initially bare Al(111), after adsorbing 7.3 N per nm², reaction N(g) → N(surface), 0.83 nm² cell
functional: RPBE//r2SCAN+rVV10
remark: r2SCAN+rVV10 missed its lab check; a rebuilt layer, which a real surface needn't reach
average reaction energy from zero to this coverage: -6.15 eV